Calculated properties

Crystal, Symmetry, Theory, Result
CaPb2SnBr8, P2/m, r²SCAN+rVV10, mean Bader charge (Ca) 1.57 e; mean Bader charge (Pb) 1.23 e; mean Bader charge (Sn) 1.23 e; mean Bader charge (Br) -0.66 e
BaAu3Bi, C2/m, r²SCAN+rVV10, mean Bader charge (Ba) 1.38 e; mean Bader charge (Au) -0.51 e; mean Bader charge (Bi) 0.15 e
ScCoIr2Ga4, R-3m, r²SCAN, mean Bader charge (Sc) 1.58 e; mean Bader charge (Co) 0.03 e; mean Bader charge (Ir) -1.47 e; mean Bader charge (Ga) 0.33 e
Mg3Ru5P4, Pm, r²SCAN, mean Bader charge (Mg) 1.64 e; mean Bader charge (Ru) -0.40 e; mean Bader charge (P) -0.73 e
Sc5Mg2Ir2In, P4/mbm, r²SCAN, mean Bader charge (Sc) 1.41 e; mean Bader charge (Mg) 0.61 e; mean Bader charge (Ir) -3.15 e; mean Bader charge (In) -1.99 e
MgS, R3m, r²SCAN, mean Bader charge (Mg) 1.68 e; mean Bader charge (S) -1.68 e
Cs2RbCr2Cl7, I4/mmm, r²SCAN+U+rVV10, mean Bader charge (Cs) 0.86 e; mean Bader charge (Rb) 0.88 e; mean Bader charge (Cr) 1.38 e; mean Bader charge (Cl) -0.77 e
BaSrZn4, Imm2, r²SCAN, mean Bader charge (Ba) 1.08 e; mean Bader charge (Sr) 1.30 e; mean Bader charge (Zn) -0.60 e
CuFeIBr3, P1, r²SCAN+U+rVV10, mean Bader charge (Cu) 0.56 e; mean Bader charge (Fe) 1.30 e; mean Bader charge (I) -0.34 e; mean Bader charge (Br) -0.51 e
BaMg2Ni, Cmcm, r²SCAN, mean Bader charge (Ba) 0.99 e; mean Bader charge (Mg) 0.93 e; mean Bader charge (Ni) -2.85 e
Ge2Nb2O7, P21, r²SCAN, mean Bader charge (Ge) 1.39 e; mean Bader charge (Nb) 2.84 e; mean Bader charge (O) -1.21 e
RbKRhF6, P3m1, r²SCAN, mean Bader charge (Rb) 0.92 e; mean Bader charge (K) 0.92 e; mean Bader charge (Rh) 2.00 e; mean Bader charge (F) -0.64 e
Ca2CuAuAs2, P-6m2, r²SCAN, mean Bader charge (Ca) 1.46 e; mean Bader charge (Cu) -0.12 e; mean Bader charge (Au) -0.76 e; mean Bader charge (As) -1.02 e
Ac2SeS2, P-3m1, r²SCAN+rVV10, mean Bader charge (Ac) 2.06 e; mean Bader charge (Se) -1.40 e; mean Bader charge (S) -1.36 e
KBr (potassium bromide), Pm-3m, r²SCAN+rVV10, mean Bader charge (K) 0.84 e; mean Bader charge (Br) -0.84 e
LiY3GeS7, P63, r²SCAN, mean Bader charge (Li) 0.88 e; mean Bader charge (Y) 2.05 e; mean Bader charge (Ge) 1.45 e; mean Bader charge (S) -1.21 e